First-principles data

Calculations on fluorite-type Al₂Cu with PBEsol yield a cell parameter a of 5.729 Å, a ρ_calc of 4.150 g cm⁻³, a mean nearest-neighbour distance of 2.481 Å, a d_min(Cu–first shell) of 2.481 Å and a longest Cu bond length in the first coordination shell of 2.481 Å. Measurements on Al2Cu (θ, tetragonal, I4/mcm) find a density of 4.34 g/cm³.
Calculations on MnCoPt₃Pd₃ (P4̄m2) with PBE (remark: doubtful) yield an electronic DOS in a window of about ±0.2 eV centered on the Fermi energy of 1.144 states/eV per atom.
Calculations on α-germanium nitride (+2% biaxial strain in the (0001) plane) with LDA yield an electron effective mass m* of 0.25 m₀.
Calculations on Ge₃Hf₂SnO₉ (P3m1) with MACE-MPA-0 (machine-learned potential) yield a cell volume per atom of 14.4 Å³/atom.